Computed values

formula	case	theory	remark	solution energy (taking up rutile SnO2 and giving off monoclinic ZrO2) [eV per Sn]
free-standing ZrO₂ slab (parent phase: polar orthorhombic Pca21, orientation: (100), cation layers: 6)	polar axis c, 1×2 cell, bare, doped with 1 Sn for Zr per 51 Å² cell, dopants in the middle layers	one-shot HSE06 on r2SCAN+rVV10 orbitals and geometries	not checked against measurements; the doped film is only metastable	0.276